Computed values

Within r2SCAN+U, Ca2NiSbO6 (P-1) is found to have a stiffness coefficient c45 of 3.6 GPa, a stiffness coefficient c46 of -2.2 GPa and a stiffness coefficient c56 of 3.0 GPa.
Ag2Au (Cmcm) was studied in r²SCAN, where its average QTAIM atomic volume of Ag equals 16.3 Å^3 and its average QTAIM atomic volume of Au equals 19.5 Å^3.
Y6PtAs2Te3 (C2/m) was studied in r2SCAN+rVV10, where its As-site V_zz equals 0.98 ×10²¹ V/m², its asymmetry parameter of the electric field gradient at As equals 0.53, its unsigned quadrupole coupling constant (QCC) of As equals 7.35 MHz and its frequency of the uppermost As NQR line equals 3.85 MHz.
Within r²SCAN, Sc3PdGaAl2Ge2 (Amm2) is found to have an unscreened plasma frequency of 3.00 eV, a root-mean-square Fermi velocity of 3.90 ×10⁵ m/s, a λ × ρ_0 of 22.5 ×10⁻¹⁶ Ω m², a minimum plasma frequency of 2.58 eV, an ω_p,max of 3.23 eV and a resistivity × MFP along the best axis of 19.5 ×10⁻¹⁶ Ω m².
RbBiIF3 (C2/m) was studied in r²SCAN, where its electron mass parallel to the b-axis equals 0.62 m₀, its effective electron mass at 24° to the [101] direction equals 14 m₀ and its effective electron mass at 3° to the [10−1] direction equals 16 m₀.
Within r2SCAN+U, Ac2MgMnO6 (Fm-3m) is found to have an energy above hull (E_hull) of 0.0 meV atom⁻¹, a theoretical density of 8.60 g/cm^3 and a DFT+SOC formation energy of -3.202 eV/atom.
Zr3C2S (P63/mmc) was studied in r²SCAN, where its nearest-neighbour Zr–C distance equals 2.27 Å and its nearest-neighbour Zr–S distance equals 2.70 Å.
Within r2SCAN+rVV10, TlCuTcBr6 (P312) is found to have a ΔE to next VB (same spin) of 0.01 eV.